crystal, symmetry, system, functional, result
Mo0.85Ru0.15S2, #160, chemically disordered alloy, r2SCAN+rVV10, formation enthalpy -0.86 eV per atom
kyanite-type Al2GeO5, P-1, "F on O's site, site 2i at 0.32 0.12 0.32, in the growth that favours it most", r2SCAN with HSE06 band edges, formation energy with the Fermi level at midgap 0.75 eV